| compound | symmetry | case | method | remark | magnetic moment per atom [μB/atom] | measured |
|---|---|---|---|---|---|---|
| NbMn4Co | F-43m | - | PBEsol | - | 0.04 | - |
| rutile vanadium dioxide | - | shear strain of +3.38% between the [110] and [001] directions | AM05 | - | 0.33 | - |
| CrZrN₂ | C2/m | ferromagnetic alignment | BLYP | - | 0.60 | - |
| CsRb₃Gd₄S₈ | R-3m | fixed CsRb₃Gd₄Se₈ cell | PBEsol | - | 1.75 | - |
| MnRh₂Al₄ | R-3m | fixed MnCo₂Al₄ cell | revTPSS | - | 0.42 | - |
| CePt | Cmcm | - | rSCAN | - | 0.30 | - |
| NbCu7 | Fm-3m | - | r²SCAN-L | - | 0.00 | - |
| PtFe₁₅ | Pm-3m | +0.5% [001] uniaxial strain | PBEsol | - | 2.22 | - |
| LaNiAs | P6₃/mmc | fixed LaNiSb cell | PBEsol | - | 0.00 | - |
| TiTaFeCo | F-43m | - | r²SCAN+SOC | - | 0.47 | - |
| ZrRuMnAl | F-43m | +1.6% [001] uniaxial strain | PBEsol | - | 0.49 | - |
| Sr₂CaCoS₆ | P2₁/c | fixed Sr₂CaIrS₆ cell | r2SCAN | - | 0.10 | - |
| NaNiTi₂F₁₁ | C2/m | - | PBE+U | - | 0.13 | - |
| ErTi3N4 | P63/mmc | - | BEEF-vdW | - | 0.30 | - |
| Mg₃MnO₄ | Cmmm | - | PBEsol+SOC | - | 0.00 | - |
| CrAu₅ | Cmmm | -1.2% [010] uniaxial strain | r2SCAN | - | 0.74 | - |
| Rb₃NiO₂ | P4₂/mnm | +0.75% [110] uniaxial strain | r2SCAN | - | 0.17 | - |
| L12 Fe₃Ge | - | +2% [001] uniaxial strain | WC | - | 1.55 | unstrained Fe3Ge (cubic L1_2 (ε1), Pm-3m): saturation moment per atom = 1.65 μB (0 K) |
| Co₂CrGaO₆ | R3 | biaxially strained by +1.6% in the (0001) plane | HSE03 | - | 0.30 | - |
| CrCoGe | P6₃/mmc | - | LDA | - | 0.60 | - |
| Mn₆ZnGe | P-6m2 | - | HSE06 | - | 2.51 | - |
| SnV₂S₅Te | P3m1 | fixed SnMo₂S₅Te cell | LDA | - | 0.13 | - |
| Co4LiIn3 | P4/mmm | - | r2SCAN | - | 0.60 | - |
| TiRhCoPb | F-43m | - | HSE06 | not the ground state | 0.50 | - |
| FeCo₃Zn₄ | P4/mmm | biaxially strained by +3% in the (001) plane | OFR2 | - | 0.78 | - |
| PuGe2 | P6/mmm | - | rMS-RPBEl | not the ground state | 1.86 | - |
| Co₂Pd₂Cu₃ | Imm2 | +2% [100] uniaxial strain | LDA | - | 0.56 | - |
| Fe₂Rh₅Pt | I4/mmm | biaxially strained by +1.5% in the (001) plane | r2SCAN | - | 1.05 | - |
| UO2Br | Cmcm | +1.6% uniaxial strain along [100] | vdW-DF2 | - | 0.25 | - |
| MnRhCoSi | F-43m | - | HSE12 | - | 1.28 | - |
| CsKUBr₆ | F-43m | biaxially strained by +1% in the (111) plane | PBEsol | - | 0.22 | - |
| MnFe₄Co₄Ni | P4mm | +1.5% [110] uniaxial strain | PBEsol | - | 1.46 | - |